{"compound": "Cu6SeO5", "space_group": "Cm", "method": "PBEsol", "average distance from the O site to its first coordination shell [Å]": 2.086}
{"compound": "SnPO₃", "space_group": "P2₁/c, no. 14", "method": "PBE", "average distance from the O site to its first coordination shell [Å]": 1.545}